Relaxed structures from a DFT study of Ga on Al's site near the interface of amorphous Al2O3 on amorphous InGaZn4O7

They can include metastable forms and reference structures, such as a clean host or a free molecule. Learned potentials proposed many of the starting structures, and made any amorphous part.

A periodic cell (Al51Ga12In11O155Zn44), relaxed in r2SCAN:
273
Lattice="11 0 0 0 11 0 0 0 25.5228" pbc="T T T"
Al 3.583 1.313 0.122
Zn 3.574 4.292 0.092
Zn 2.439 6.794 0.066
O 2.143 0.292 0.242
O 5.541 3.891 0.197
Zn 5.076 8.581 0.221
Zn 0.581 1.394 0.288
Ga 6.624 0.445 0.441
Al 10.661 4.627 0.36
O 8.756 7.738 0.374
O 6.894 9.625 0.419
Zn 10.685 7.905 0.625
In 7.463 5.712 0.731
O 3.178 8.74 0.732
O 5.932 7.207 1.325
O 2.994 5.595 1.414
Zn 8.617 2.185 1.454
O 3.962 1.868 1.752
O 10.428 1.52 1.897
O 6.842 1.239 2.082
O 7.779 3.825 2.106
In 7.685 8.387 2.142
O 10.827 4.513 2.156
O 0.832 7.611 2.234
In 5.721 3.126 2.302
Zn 4.457 6.505 2.373
Zn 1.371 5.731 2.547
O 8.273 6.44 2.624
Zn 2.399 8.855 2.582
Zn 10.736 10.848 2.834
O 9.521 9.313 2.968
Ga 3.031 0.924 3.082
O 1.681 10.611 3.11
Zn 0.325 2.797 3.177
O 4.889 4.855 3.305
O 3.798 7.883 3.627
O 6.932 9.566 3.633
In 8.921 4.762 3.657
Zn 10.549 7.757 3.71
O 2.15 2.418 3.814
O 4.387 10.958 3.843
Zn 6.294 0.586 3.852
O 5.511 2.481 4.389
O 1.963 5.462 4.43
Zn 5.26 8.925 4.455
Ga 8.639 10.001 4.598
O 10.211 3.347 4.735
In 3.428 3.843 4.657
O 10.289 0.131 4.812
Zn 5.777 5.723 4.81
O 9.937 6.281 4.977
O 0.944 8.362 5.002
Zn 2.624 7.288 5.101
Zn 1.048 10.315 5.232
O 7.67 0.42 5.342
O 7.578 4.974 5.332
O 6.369 7.36 5.565
Zn 4.307 0.496 5.723
In 0.39 4.84 5.736
O 8.946 8.614 5.767
Zn 9.45 1.563 5.914
Ga 8.146 6.841 5.904
O 4.659 4.65 6.083
O 2.456 0.229 6.213
In 6.458 3.22 6.19
O 5.106 9.746 6.208
O 1.849 3.589 6.649
In 10.729 7.973 6.731
O 3.298 7.727 6.853
Zn 6.671 10.796 6.923
O 5.41 1.445 7.047
Zn 1.546 1.663 7.015
O 8.204 2.428 7.151
Zn 5.381 8.141 7.247
O 0.594 6.154 7.427
Zn 2.821 9.586 7.447
O 10.731 1.502 7.586
O 0.79 9.508 7.55
O 8.8 6.919 7.726
Zn 4.69 5.109 7.966
O 6.25 4.02 8.217
Zn 2.372 6.785 8.227
O 6.783 9.605 8.437
Zn 9.709 2.873 8.529
Ga 1.987 3.839 8.513
O 5.615 6.743 8.537
Zn 4.248 1.188 8.581
Zn 0.063 10.891 8.663
Zn 7.002 2.33 8.79
O 2.578 2.125 8.888
Zn 7.294 5.611 8.866
Zn 10.254 5.716 8.941
O 3.87 10.302 8.934
O 3.131 5.123 9.125
In 8.371 8.51 9.194
O 8.796 4.474 9.325
O 0.405 4.011 9.405
O 9.531 10.162 9.699
O 2.372 7.739 9.845
O 5.7 1.391 9.94
O 8.575 2.049 10.069
Zn 5.705 10.227 10.072
O 10.424 7.165 10.222
O 1.182 10.996 10.274
O 7.529 7.064 10.426
Zn 5.52 7.282 10.392
In 2.855 9.618 10.699
Ga 8.563 0.384 10.827
In 2.166 1.716 10.985
Ga 1.071 7.278 11.027
Ga 8.428 3.685 11.096
Zn 3.468 5.119 11.218
O 4.773 8.842 11.25
O 6.607 3.919 11.329
O 7.188 10.35 11.34
Ga 5.421 2.483 11.385
Zn 0.414 4.408 11.362
Zn 10.799 10.019 11.413
O 3.719 3.199 11.51
Zn 8.981 6.947 11.737
O 3.5 0.323 11.82
O 9.609 4.951 11.82
O 4.939 6.147 11.939
O 1.696 5.786 12.02
O 1.19 8.819 12.022
O 9.771 0.437 12.199
O 0.731 2.68 12.153
O 9.395 8.654 12.624
Zn 6.473 5.317 12.757
O 8.452 2.658 12.867
Zn 4.738 7.846 12.984
Zn 7.746 9.587 13.021
O 5.645 1.638 13.126
Ga 10.185 2.007 13.13
Al 4.13 0.539 13.423
O 8.003 6.242 13.602
Zn 0.005 8.583 13.661
Zn 9.66 5.28 13.777
O 3.004 7.536 13.858
Zn 4.32 3.275 14.043
Al 1.986 6.083 13.991
Ga 7.118 2.445 14.11
Zn 1.584 2.7 14.127
O 6.343 8.32 14.111
O 2.741 4.453 14.19
O 0.195 6.674 14.185
O 3.204 1.675 14.292
O 6.192 4.097 14.32
O 4.225 9.981 14.331
O 0.225 1.245 14.389
O 10.513 3.725 14.372
O 7.219 10.635 14.599
O 1.23 9.599 14.809
Al 2.855 8.909 14.94
Al 7.589 7.32 14.967
Al 5.79 9.765 15.244
Al 0.366 10.981 15.511
O 7.803 1.906 15.755
O 9.077 7.836 15.82
O 1.783 6.01 15.934
O 9.712 10.431 15.943
Al 8.127 0.198 15.971
Al 5.893 4.792 16.047
O 4.359 5.742 15.998
Al 0.152 6.73 16.019
O 4.599 3.278 16.134
Al 10.748 3.795 16.093
Al 2.955 4.484 16.098
O 1.489 3.27 16.207
O 6.872 6.382 16.258
O 5.338 0.184 16.513
O 10.073 5.432 16.558
O 3.174 8.41 16.593
O 6.347 8.903 16.704
O 0.936 0.48 17.015
O 7.383 4.165 16.967
Al 9.747 8.98 16.964
Al 4.841 1.805 17.083
O 0.338 8.182 17.08
O 9.861 2.867 17.224
Al 1.6 1.974 17.438
Al 3.543 6.512 17.435
Al 7.975 2.562 17.525
Al 8.501 5.419 17.509
O 7.729 0.02 17.716
Al 6.422 7.482 17.823
O 3.269 1.554 17.88
O 3.061 4.757 17.876
Al 1.925 8.65 17.853
Al 6.058 10.263 17.95
O 6.163 2.359 18.196
O 5.054 6.54 18.455
O 7.797 6.653 18.6
O 2.499 7.246 18.691
O 9.476 9.424 18.662
O 1.089 2.882 18.85
O 2.204 10.042 18.859
O 8.792 1.928 19.089
Al 10.214 3.11 19.098
O 9.134 4.579 19.052
O 5.929 8.851 19.088
O 5.044 0.181 19.234
Al 8.936 0.159 19.233
Al 3.278 0.389 19.219
Al 2.438 4.115 19.357
Al 5.718 3.137 19.7
O 1.154 5.243 19.915
O 3.907 3.147 20.037
Al 9.993 8.444 20.032
O 6.452 4.716 20.075
Al 5.188 5.955 20.123
O 10.622 0.296 20.249
Al 8.194 5.613 20.157
O 0.725 8.415 20.173
Al 2.056 6.92 20.391
Al 1.125 10.175 20.416
O 9.42 6.903 20.501
O 7.705 10.862 20.522
Al 5.011 8.679 20.599
Al 6.052 0.404 20.733
O 3.575 5.626 20.683
O 2.385 0.493 20.759
O 10.608 3.14 20.925
O 5.849 2.095 21.12
O 5.862 7.208 21.225
O 3.317 8.306 21.174
Al 0.644 4.553 21.455
Al 10.706 1.524 21.643
O 9.35 9.136 21.55
O 5.208 10.117 21.586
Al 4.15 2.687 21.802
O 2.232 3.691 22.076
O 8.277 5.617 22.076
O 1.579 6.252 22.057
Al 8.951 7.362 22.18
Al 8.393 10.532 22.176
O 0.862 10.153 22.301
O 9.167 1.208 22.444
Al 3.232 5.278 22.518
Al 2.271 0.397 22.55
O 3.91 1.209 22.729
O 4.706 4.051 22.825
O 0.992 1.645 22.977
O 10.717 4.772 23.024
Al 3.404 8.259 22.99
O 6.835 0.281 23.067
Al 5.934 7.168 23.105
O 7.548 8.012 23.126
O 4.184 6.641 23.192
O 10.377 7.534 23.272
Al 4.987 10.708 23.316
O 7.537 3.385 23.437
Al 8.908 4.622 23.373
Al 10.727 9.311 23.386
Al 7.883 1.664 23.554
Al 0.74 6.368 23.628
O 3.096 10.071 23.559
Al 1.601 3.256 23.805
O 5.14 8.78 23.789
O 9.148 10.073 23.822
Al 6.013 4.209 24
O 2.272 5.05 24.147
O 1.991 7.877 24.052
O 6.536 5.869 24.24
Ga 8.067 8.887 24.656
O 2.96 2.669 24.809
O 5.002 0.416 25.074
O 0.336 9.481 25.112
Al 2.11 9.603 25.063
O 0.369 3.181 25.169
O 9.044 4.793 25.163
O 8.036 1.413 25.277
O 0.39 6.179 25.431

A periodic cell (Al51Ga12In11O155Zn44, charge -1, net moment 1 μB), relaxed in r2SCAN:
273
Lattice="11 0 0 0 11 0 0 0 25.5228" pbc="T T T"
Al 3.607 1.351 0.042
Zn 3.55 4.389 0.049
Zn 0.544 1.326 0.232
O 5.505 3.901 0.165
O 8.588 7.734 0.237
Al 10.669 4.57 0.349
Zn 2.231 6.969 0.394
Zn 5.075 8.626 0.405
Ga 6.607 0.501 0.53
Zn 10.534 7.902 0.491
In 7.543 5.788 0.693
O 6.921 9.72 0.66
O 3.188 8.838 0.794
Zn 8.603 2.284 1.437
O 2.981 5.592 1.443
O 5.996 7.176 1.431
O 3.949 1.86 1.697
O 10.405 1.533 1.837
O 6.857 1.365 2.13
O 7.738 3.963 2.065
O 10.845 4.455 2.134
O 0.866 7.587 2.097
In 7.728 8.422 2.173
In 5.677 3.189 2.298
Zn 4.452 6.5 2.404
Zn 1.347 5.671 2.6
O 8.657 6.563 2.581
Zn 2.355 8.888 2.655
Zn 10.722 10.882 2.83
O 9.537 9.34 2.985
O 1.674 10.673 3.023
Ga 3.047 0.945 3.061
Zn 0.325 2.763 3.174
O 4.862 4.865 3.351
Zn 10.494 7.669 3.555
O 3.794 7.9 3.629
In 8.928 4.791 3.655
O 6.954 9.573 3.698
O 2.157 2.428 3.798
O 4.415 10.964 3.803
Zn 6.333 0.602 3.856
O 5.461 2.481 4.419
O 1.938 5.46 4.464
Zn 5.233 8.98 4.459
Ga 8.662 10.009 4.642
O 10.19 3.346 4.714
In 3.409 3.837 4.714
O 10.296 0.156 4.813
O 0.948 8.383 4.843
Zn 5.737 5.766 4.853
O 9.944 6.318 5.048
Zn 2.613 7.28 5.093
O 7.558 5.011 5.29
Zn 1.04 10.331 5.263
O 7.679 0.443 5.369
O 6.372 7.399 5.583
Zn 4.348 0.615 5.664
In 0.364 4.818 5.778
Zn 9.454 1.599 5.907
Ga 8.148 6.861 5.929
O 8.934 8.658 5.872
O 4.663 4.671 6.118
O 2.498 0.293 6.152
In 6.468 3.255 6.192
O 5.028 9.787 6.229
In 10.794 7.971 6.611
O 1.878 3.593 6.663
O 3.302 7.72 6.836
Zn 6.65 10.804 6.919
Zn 1.551 1.667 7.013
O 5.441 1.474 7.069
O 8.226 2.483 7.149
Zn 5.396 8.154 7.246
Zn 2.947 9.636 7.34
O 0.603 6.188 7.448
O 0.848 9.547 7.415
O 10.742 1.498 7.592
O 8.731 6.854 7.755
Zn 4.699 5.125 7.996
O 6.265 4.039 8.236
Zn 2.38 6.812 8.233
O 6.768 9.604 8.425
Zn 9.729 2.887 8.53
Ga 2.003 3.849 8.526
Zn 4.258 1.201 8.578
O 5.609 6.764 8.555
Zn 0.089 10.848 8.618
Zn 7.014 2.336 8.778
Zn 7.318 5.627 8.85
O 2.596 2.136 8.915
Zn 10.262 5.732 8.934
O 3.885 10.315 8.932
In 8.372 8.501 9.136
O 3.139 5.133 9.157
O 0.422 4.016 9.42
O 8.815 4.478 9.357
O 9.548 10.14 9.678
O 5.71 1.398 9.944
O 2.386 7.732 9.87
O 8.586 2.045 10.068
Zn 5.715 10.232 10.067
O 10.448 7.151 10.253
O 1.183 10.977 10.253
O 7.542 7.092 10.438
Zn 5.541 7.293 10.405
In 2.862 9.621 10.676
Ga 8.585 0.371 10.802
In 2.157 1.71 10.982
Ga 8.443 3.686 11.096
Ga 1.091 7.268 11.055
Zn 3.481 5.122 11.213
O 4.778 8.854 11.258
O 7.2 10.361 11.338
Ga 5.432 2.481 11.387
O 6.623 3.909 11.355
Zn 0.421 4.411 11.369
Zn 10.805 9.988 11.389
O 3.734 3.202 11.576
Zn 8.996 6.954 11.73
O 3.484 0.322 11.824
O 9.619 4.947 11.847
O 4.948 6.147 11.952
O 1.201 8.817 12.046
O 1.712 5.779 12.058
O 9.79 0.419 12.183
O 0.733 2.673 12.165
O 9.404 8.646 12.659
Zn 6.486 5.316 12.76
O 8.464 2.646 12.882
Zn 4.736 7.851 12.978
Zn 7.747 9.583 13.01
O 5.646 1.622 13.129
Ga 10.19 1.982 13.118
Al 4.124 0.543 13.42
O 8.007 6.234 13.617
Zn 0.022 8.592 13.683
Zn 9.673 5.289 13.791
O 3.014 7.537 13.88
Zn 4.298 3.283 13.991
Al 2.005 6.079 14.012
Ga 7.113 2.431 14.102
Zn 1.572 2.696 14.14
O 6.339 8.324 14.104
O 2.718 4.437 14.229
O 0.226 6.679 14.234
O 3.197 1.673 14.299
O 6.18 4.078 14.319
O 4.229 9.991 14.334
O 0.201 1.256 14.42
O 10.536 3.741 14.393
O 7.214 10.634 14.6
O 1.243 9.632 14.835
Al 2.862 8.927 14.938
Al 7.571 7.316 14.967
Al 5.79 9.761 15.246
Al 0.37 0.004 15.552
O 7.796 1.893 15.756
O 9.035 7.829 15.848
Al 8.13 0.186 15.967
Al 5.888 4.774 16.037
O 4.346 5.699 16.001
O 1.83 6.017 15.997
O 9.716 10.426 15.951
O 4.584 3.252 16.135
Al 10.756 3.779 16.109
Al 2.97 4.428 16.134
Al 0.193 6.713 16.057
O 6.824 6.373 16.233
O 1.491 3.258 16.256
O 5.321 0.165 16.546
O 10.101 5.425 16.591
O 3.184 8.423 16.588
O 6.352 8.902 16.698
O 7.388 4.155 16.965
Al 9.729 8.97 16.963
O 0.903 0.532 17.063
Al 4.827 1.79 17.082
O 0.331 8.198 17.066
O 9.847 2.863 17.237
Al 3.49 6.49 17.391
Al 1.611 2 17.525
Al 7.953 2.537 17.514
Al 8.522 5.39 17.519
O 7.731 0.016 17.714
Al 6.402 7.462 17.793
Al 1.922 8.659 17.828
O 3.281 1.538 17.93
O 3.064 4.72 17.927
Al 6.07 10.252 17.973
O 6.155 2.335 18.188
O 5.005 6.558 18.427
O 7.763 6.609 18.572
O 2.41 7.197 18.621
O 9.472 9.433 18.662
O 2.219 10.041 18.839
O 1.084 2.938 18.922
O 8.771 1.906 19.089
Al 10.184 3.081 19.093
O 9.15 4.579 19.074
O 5.965 8.825 19.074
Al 8.93 0.143 19.23
O 5.083 0.141 19.325
Al 3.324 0.353 19.25
Al 2.496 4.184 19.483
Al 5.73 3.087 19.706
O 6.437 4.684 20.041
O 3.932 3.094 20.1
O 1.115 5.297 20.059
Al 8.171 5.621 20.143
Al 5.171 5.922 20.067
O 0.722 8.414 20.134
Al 9.995 8.498 20.052
O 10.665 0.26 20.257
Al 2.009 6.96 20.33
Al 1.173 10.147 20.419
O 9.346 6.979 20.456
O 7.745 10.8 20.543
O 3.549 5.568 20.627
Al 5.022 8.636 20.564
O 2.437 0.425 20.788
Al 6.097 0.337 20.869
O 10.512 3.044 20.931
O 3.292 8.33 20.977
O 5.906 2.066 21.14
O 5.83 7.146 21.177
Al 0.548 4.376 21.422
O 9.515 9.182 21.629
Al 10.726 1.444 21.66
O 5.278 9.978 21.655
Al 4.261 2.624 21.842
O 2.162 3.764 22.036
O 8.354 5.546 22.016
O 1.809 6.637 22.138
Al 9.021 7.296 22.175
Al 8.405 10.485 22.211
O 0.946 10.059 22.352
O 9.209 1.147 22.5
Al 3.264 5.324 22.505
Al 2.337 0.317 22.582
O 3.953 1.142 22.761
O 4.703 4.08 22.805
Al 2.958 8.062 22.753
O 1.051 1.614 22.92
O 7.598 7.959 22.933
O 6.828 0.307 22.982
O 10.763 4.816 22.963
O 4.191 6.811 23.149
Al 5.951 7.217 23.078
Al 8.93 4.585 23.345
O 10.416 7.49 23.278
O 7.533 3.373 23.401
Al 10.63 9.3 23.381
Al 5.051 10.552 23.386
O 3.237 9.843 23.485
Al 7.881 1.651 23.555
Al 0.805 6.351 23.67
Al 1.63 3.257 23.772
O 9.007 9.999 23.878
Al 6.024 4.224 24.001
O 2.261 5.081 24.085
O 5.684 8.852 24.089
O 6.541 5.886 24.193
O 1.932 7.854 24.233
Ga 7.706 8.896 24.581
O 3.017 2.736 24.746
Al 2.117 9.565 25.022
O 5.033 0.417 25.071
O 0.383 3.15 25.103
O 9.059 4.729 25.126
O 0.298 9.523 25.095
O 7.99 1.452 25.281
O 0.332 6.138 25.431
O 2.164 0.324 25.487

A periodic cell (Al51Ga12In11O155Zn44), relaxed in r2SCAN:
273
Lattice="11 0 0 0 11 0 0 0 25.5228" pbc="T T T"
O 2.165 0.32 0.011
Zn 3.553 4.393 0.048
Al 3.605 1.353 0.057
Zn 0.542 1.328 0.22
O 5.511 3.912 0.18
O 8.586 7.735 0.245
Al 10.669 4.577 0.356
Zn 2.249 6.956 0.368
Zn 5.077 8.633 0.402
Ga 6.612 0.508 0.531
Zn 10.539 7.909 0.478
In 7.542 5.8 0.683
O 6.92 9.726 0.662
O 3.19 8.829 0.799
Zn 8.606 2.296 1.43
O 2.98 5.595 1.449
O 6.001 7.178 1.441
O 3.949 1.87 1.714
O 10.41 1.55 1.847
O 6.861 1.373 2.135
O 7.752 3.978 2.076
O 10.841 4.467 2.147
O 0.856 7.598 2.108
In 7.728 8.434 2.166
In 5.686 3.198 2.292
Zn 4.447 6.512 2.398
Zn 1.341 5.696 2.59
O 8.677 6.593 2.615
Zn 2.348 8.892 2.642
Zn 10.717 10.892 2.823
O 9.528 9.363 2.975
O 1.667 10.675 3.049
Ga 3.042 0.948 3.064
Zn 0.327 2.775 3.175
O 4.859 4.875 3.344
Zn 10.467 7.675 3.55
O 3.786 7.905 3.632
In 8.935 4.805 3.662
O 6.941 9.579 3.689
O 2.155 2.432 3.81
O 4.401 10.978 3.826
Zn 6.311 0.616 3.861
O 5.473 2.506 4.402
O 1.941 5.459 4.455
Zn 5.242 8.961 4.46
Ga 8.645 10.016 4.626
O 10.199 3.361 4.72
In 3.417 3.84 4.69
O 10.283 0.164 4.812
Zn 5.73 5.755 4.853
O 0.918 8.369 4.856
O 9.949 6.296 5.067
Zn 2.598 7.294 5.088
O 7.554 5.01 5.291
Zn 1.015 10.314 5.253
O 7.667 0.444 5.369
O 6.353 7.386 5.586
Zn 4.312 0.553 5.697
In 0.376 4.821 5.767
O 8.924 8.638 5.817
Zn 9.44 1.579 5.926
Ga 8.128 6.859 5.93
O 4.643 4.662 6.113
O 2.459 0.259 6.175
In 6.454 3.242 6.191
O 5.046 9.768 6.224
In 10.756 7.945 6.618
O 1.846 3.584 6.663
O 3.272 7.724 6.838
Zn 6.644 10.8 6.921
Zn 1.538 1.654 7.029
O 5.411 1.465 7.052
O 8.213 2.479 7.148
Zn 5.373 8.157 7.26
O 0.59 6.165 7.443
O 0.793 9.521 7.432
Zn 2.868 9.611 7.389
O 10.724 1.494 7.597
O 8.747 6.887 7.748
Zn 4.689 5.12 7.995
O 6.256 4.04 8.221
Zn 2.364 6.798 8.233
O 6.764 9.604 8.43
Zn 9.719 2.876 8.546
Ga 1.989 3.841 8.526
O 5.601 6.759 8.55
Zn 4.249 1.19 8.583
Zn 0.068 10.845 8.631
Zn 7.006 2.348 8.789
O 2.577 2.124 8.893
Zn 7.306 5.627 8.862
Zn 10.25 5.729 8.95
O 3.864 10.305 8.927
O 3.123 5.129 9.141
In 8.361 8.506 9.171
O 8.801 4.475 9.347
O 0.406 4.011 9.415
O 9.533 10.147 9.684
O 5.703 1.395 9.937
O 2.359 7.738 9.856
O 8.572 2.047 10.07
Zn 5.703 10.229 10.074
O 10.428 7.161 10.247
O 1.174 10.976 10.253
O 7.53 7.076 10.435
Zn 5.526 7.282 10.406
In 2.851 9.615 10.688
Ga 8.57 0.376 10.814
In 2.149 1.705 10.981
Ga 8.429 3.685 11.105
Ga 1.073 7.273 11.052
Zn 3.466 5.117 11.226
O 6.606 3.914 11.341
O 4.769 8.847 11.252
O 7.195 10.345 11.333
Ga 5.416 2.482 11.384
Zn 0.412 4.407 11.374
Zn 10.794 9.996 11.407
O 3.712 3.195 11.519
Zn 8.981 6.952 11.744
O 3.488 0.32 11.813
O 9.61 4.947 11.839
O 4.936 6.144 11.95
O 1.699 5.78 12.042
O 1.193 8.819 12.043
O 9.78 0.43 12.185
O 0.725 2.671 12.157
O 9.401 8.654 12.647
Zn 6.471 5.311 12.766
O 8.452 2.648 12.874
Zn 4.733 7.849 12.984
Zn 7.741 9.583 13.019
O 5.638 1.628 13.12
Ga 10.182 1.993 13.128
Al 4.123 0.538 13.414
O 8 6.237 13.607
Zn 0.012 8.59 13.688
Zn 9.665 5.286 13.793
O 3.005 7.536 13.872
Zn 4.304 3.273 14.038
Al 1.998 6.077 14.015
Ga 7.109 2.429 14.105
Zn 1.571 2.692 14.141
O 6.338 8.325 14.102
O 2.717 4.435 14.218
O 0.213 6.674 14.221
O 3.194 1.67 14.287
O 6.178 4.079 14.323
O 4.225 9.987 14.329
O 0.205 1.25 14.41
O 10.52 3.729 14.386
O 7.206 10.641 14.598
O 1.236 9.627 14.832
Al 2.856 8.923 14.938
Al 7.569 7.316 14.967
Al 5.785 9.764 15.249
Al 0.366 0.001 15.55
O 7.794 1.896 15.754
O 9.043 7.827 15.837
O 9.71 10.425 15.948
Al 8.126 0.188 15.967
Al 5.886 4.779 16.047
O 4.339 5.7 16
O 1.814 6.012 15.981
Al 0.177 6.715 16.049
O 4.58 3.252 16.141
Al 10.747 3.773 16.106
Al 2.955 4.439 16.135
O 1.484 3.258 16.25
O 6.821 6.375 16.232
O 5.317 0.165 16.546
O 10.091 5.42 16.58
O 3.181 8.418 16.586
O 6.36 8.904 16.697
O 7.383 4.155 16.972
Al 9.726 8.969 16.963
O 0.9 0.532 17.06
Al 4.824 1.789 17.091
O 0.327 8.195 17.065
O 9.842 2.859 17.239
Al 3.498 6.496 17.399
Al 1.605 2 17.523
Al 7.949 2.534 17.52
Al 8.523 5.384 17.524
O 7.727 0.025 17.715
Al 6.406 7.464 17.796
Al 1.918 8.658 17.828
O 3.275 1.542 17.932
O 3.056 4.728 17.924
Al 6.069 10.254 17.973
O 6.151 2.336 18.194
O 5.011 6.555 18.43
O 7.768 6.611 18.571
O 2.413 7.2 18.625
O 9.467 9.435 18.662
O 2.214 10.041 18.839
O 1.081 2.941 18.92
O 8.768 1.909 19.097
Al 10.183 3.081 19.097
O 9.154 4.581 19.078
O 5.963 8.827 19.075
Al 8.928 0.147 19.234
Al 3.318 0.354 19.249
O 5.078 0.141 19.322
Al 2.492 4.185 19.479
Al 5.729 3.093 19.712
O 6.439 4.689 20.049
O 3.929 3.103 20.104
O 1.117 5.297 20.066
Al 8.172 5.621 20.146
Al 5.172 5.926 20.073
O 0.718 8.413 20.138
Al 9.991 8.501 20.053
O 10.663 0.26 20.262
Al 2.008 6.962 20.333
Al 1.171 10.147 20.419
O 9.341 6.982 20.461
O 7.742 10.803 20.548
O 3.55 5.575 20.635
Al 5.02 8.644 20.568
O 2.434 0.43 20.789
Al 6.092 0.342 20.858
O 10.516 3.043 20.938
O 3.29 8.338 20.983
O 5.9 2.068 21.146
O 5.826 7.154 21.183
Al 0.551 4.374 21.428
O 9.514 9.184 21.636
Al 10.726 1.443 21.665
O 5.276 9.988 21.659
Al 4.255 2.629 21.846
O 8.357 5.547 22.024
O 2.164 3.766 22.052
O 1.807 6.639 22.144
Al 9.019 7.298 22.18
Al 8.401 10.489 22.214
O 0.948 10.059 22.355
O 9.209 1.149 22.506
Al 3.264 5.331 22.51
Al 2.337 0.32 22.581
O 3.949 1.149 22.771
O 4.701 4.082 22.819
Al 2.955 8.07 22.755
O 1.049 1.613 22.937
O 7.596 7.957 22.942
O 6.828 0.31 23.001
O 10.768 4.814 22.975
Al 5.946 7.223 23.08
O 4.187 6.819 23.16
Al 8.934 4.584 23.349
O 10.411 7.492 23.29
O 7.535 3.377 23.414
Al 10.628 9.305 23.378
Al 5.052 10.565 23.389
O 3.235 9.854 23.499
Al 7.883 1.653 23.56
Al 0.8 6.354 23.67
Al 1.628 3.26 23.78
O 9.007 10.002 23.884
Al 6.026 4.228 24.005
O 2.264 5.089 24.098
O 5.684 8.859 24.093
O 6.535 5.892 24.205
O 1.925 7.863 24.235
Ga 7.704 8.9 24.578
O 3.01 2.737 24.764
Al 2.116 9.57 25.028
O 5.033 0.425 25.085
O 0.38 3.154 25.117
O 9.058 4.734 25.136
O 0.296 9.536 25.1
O 7.999 1.458 25.289
O 0.335 6.143 25.441
